First-principles data

crystal, symmetry, system, method, remark, formation energy E_f [eV]
Si2Se, -, "neutral Se antisite on the Si site (next to 2 Se and 2 Si) in a sheet, Se-rich case, periodic cell with 24 atoms", optPBE-vdW, doubtful: it includes the strain energy of another functional's geometry, 1.71
hexagonal TiZrCSe, P-6m2, "neutral interstitial N atom, supercell size: 32 atoms, reference: pure elements", hybrid DFT (HSE06), doubtful: it includes the strain energy of another functional's geometry, 1.66
Bi2Sb4S2Te7, P3m1, "neutral Sb vacancy (site 3 of 4), 45-atom cell, from the pure elements", HSE06+D3(BJ), doubtful: it includes the strain energy of another functional's geometry, 1.78
tetragonal Zn2Ru2CaB, P4/mmm, "neutral missing Ru atom, supercell size: 24 atoms, reference: pure elements", r2SCAN+SOC, -, 2.14
Sn2F3Cl, P213, "neutral Sn vacancy (site 1 of 2), 24-atom cell, from the pure elements", MACE-MPA-0 (machine-learned potential), -, 2.12
trigonal Sn3HfSSe7, P3m1, "neutral missing Se atom (site 2 of 7), supercell size: 36 atoms, reference: pure elements", r2SCAN+D3(BJ), -, 4.07
Ni2H, P-3m1, "neutral C interstitial, 27-atom cell, Ni-rich", DFT (PBEsol), -, 0.24
cubic InNiIrSc, F-43m, "neutral Sc antisite on the Ir site, supercell size: 32 atoms, reference: pure elements", MACE-MPA-0 (machine-learned potential), -, 1.62
hexagonal Al3MnY3Ge2, P-62m, "neutral missing Y atom, supercell size: 27 atoms, reference: pure elements", SOGGA, not the ground state; doubtful: it includes the strain energy of another functional's geometry, 3.72
CsNa2Bi, Pmmn, "neutral Na vacancy, 32-atom cell, from the pure elements", optB88-vdW, doubtful: it includes the strain energy of another functional's geometry, 1.02
monoclinic NbTeBr3, P2/c, "neutral missing Nb atom, supercell size: 40 atoms, reference: pure elements", r2SCAN+D3(BJ)-ATM, doubtful: it includes the strain energy of another functional's geometry, 3.93
CuAuSn, F-43m, "neutral Au-on-Cu antisite, 24-atom cell, from the pure elements", DFT (LDA), doubtful: it includes the strain energy of another functional's geometry, -0.24
monoclinic Sc6As3PS2, C2/m, "neutral interstitial Sc, supercell size: 36 atoms, reference: pure elements", DFT (r2SCAN), -, 4.58
CdZn7S7Se, Pm, "neutral H interstitial, 32-atom cell, from the pure elements", vdW-DF-cx, doubtful: it includes the strain energy of another functional's geometry, 2.08
InGa3Al2Sb6, C2, "neutral Al-on-Ga antisite (site 2 of 3), 36-atom cell, from the pure elements", DFT (r2SCAN), -, -0.09
triclinic Sn3Ge3Si, P1, "neutral Ge antisite on the Sn site (site 1 of 6), supercell size: 42 atoms, reference: pure elements", DFT (r2SCAN), -, -0.01
TiMn2O6, P-31m, "neutral O interstitial, 27-atom cell, from the pure elements", MS-B86bl, not the ground state; doubtful: it includes the strain energy of another functional's geometry, 3.86
cubic ordered In0.125Ga0.75Al0.125N, F-43m, "neutral interstitial Cu atom, supercell size: 32 atoms, reference: pure elements", DFT (LDA), doubtful: it includes the strain energy of another functional's geometry, 4.37
Mg4CdZn3O8, P3m1, "neutral Zn-on-Mg antisite (site 4 of 4), 48-atom cell, from the pure elements", DFT (r2SCAN), -, 2.43
monoclinic ordered Sn0.5Ge0.5Se0.5Te0.5, Pm, "neutral Te antisite on the Sn site, supercell size: 32 atoms, reference: pure elements", optB88-vdW, doubtful, 1.46
triclinic ordered Sn0.3125Ge0.6875, P1, "neutral missing Sn atom (site 1 of 5), Ge-rich case, periodic cell with 48 atoms", PET-OMat-S (machine-learned potential), -, 0.32
rhombohedral CoV3Ta2, R-3m, "neutral interstitial N atom, supercell size: 24 atoms, reference: pure elements", rev-vdW-DF2, doubtful: it includes the strain energy of another functional's geometry, -0.87
hexagonal NiMg5, P-62m, "neutral missing Mg atom (next to 9 Mg and 3 Ni), Ni-rich case, periodic cell with 36 atoms", hybrid DFT (HSE06), doubtful: it includes the strain energy of another functional's geometry, 1.03
trigonal WPtSrO6, P312, "neutral interstitial F atom, supercell size: 27 atoms, reference: pure elements", DFT (PBEsol), -, -0.85
trigonal Bi2VZr3Hf3, P31m, "neutral interstitial vanadium, supercell size: 27 atoms, reference: pure elements", BLYP, doubtful: it includes the strain energy of another functional's geometry, 2.90
orthorhombic Al8Cu3Ru, C222, "neutral missing Al atom (next to 11 Al and 4 Cu), supercell size: 36 atoms, reference: pure elements", SevenNet-0 (machine-learned potential), doubtful: it relaxed to a cell whose proportions differ from the given one's by over 8%, 0.63
tetragonal Fe2YGeP, I4mm, "neutral missing Y atom, supercell size: 25 atoms, reference: pure elements", DFT (r2SCAN), -, 4.47
Tl2ZnSiTe4, I-42m, "neutral Tl vacancy, 32-atom cell, from the pure elements", hybrid DFT (HSE06), doubtful: it includes the strain energy of another functional's geometry, 1.35
cubic Cu4PdTa, F-43m, "neutral Pd antisite on the Ta site, supercell size: 24 atoms, reference: pure elements", DFT (PBEsol), -, 0.44
trigonal In6P2As3Sb, P3m1, "neutral missing In atom (site 2 of 6), supercell size: 36 atoms, reference: pure elements", r2SCAN+SOC, doubtful: it includes the strain energy of another functional's geometry, 1.94
tetragonal NiRh5Mg2B2, P4/mbm, "neutral interstitial H atom, supercell size: 40 atoms, reference: pure elements", DFT (r2SCAN), -, -0.10
tetragonal SnPd6Cr, P4/mmm, "neutral missing Sn atom, supercell size: 32 atoms, reference: pure elements", DFT (PBEsol), -, 3.40